Within rev-vdW-DF2, solid Y(bipy)(hfac)3 (molecular crystal, space group P21/c, 8 formula units per primitive cell, hypothetical packing copied from the Dy analogue, an ordered model of a disordered crystal) is found to have a density of 1.926 g/cm^3 and a unit cell dimension along the unique axis of 18.723 Å.